Calculated properties

compound	symmetry	functional	mean density of states in a window of roughly ±0.2 eV centred on E_F [states/eV per atom]	spin polarization near the Fermi level [%]	largest on-site spin moment [Bohr magnetons]	magnetocrystalline anisotropy energy (MAE, easy axis positive) [meV atom⁻¹]	volumetric magnetocrystalline anisotropy K_mc (positive for easy axis, negative for easy plane) [MJ/m³]	M_orb for the most magnetic atomic species [Bohr magnetons]
intermetallic Co5Ga3	Cmmm	DFT-PBEsol	1.104	-44.20	1.578	0.011	0.158	0.041